When interstitial magnesium in alpha-Ga2O3 (best-case growth conditions for incorporation, μ_Mg = -3.07 eV with the elemental standard state as zero) is calculated with r²SCAN with HSE06 band edges (remark: a lower state may be missing; not checked against measurements), the E_f(q = +2, EF = E_VBM) is -3.81 eV and the defect formation energy at mid-gap is 0.82 eV.
We ran CCSD(T)//ωB97X-D3(BJ) on the Se(SH)⁺ + Cl + 2e⁻ channel in electron ionization of gaseous SeCl(SH) (remark: not checked against measurements; a ground state's spin is unsure) and found that its 0 K thermochemical threshold energy is 11.45 eV.
We ran r²SCAN with semicore states on a Ga atom (bonded to 4 O at 1.81 to 1.88 Å) (the 4th highest in coupling of 4 such) in a-InGaZnO4 (low density, 5.24 g/cc) (defect-free, melt-quenched sample 3) (remark: such values missed their lab check; a learned potential made the glass) and found that its nuclear quadrupole coupling constant C_Q of ⁷¹Ga is -13.4 MHz.
When interstitial platinum in 4H-SiC (total spin moment of 1 μB in the -1 charge state and 0 μB in the -2 charge state) is calculated with DD-r²SCAN (remark: such values missed their lab check), the vertical optical transition energy for electron ionization at q = -2 is 0.88 eV and the vertical emission energy for radiative capture of a hole by the defect in charge state -2 is 2.62 eV.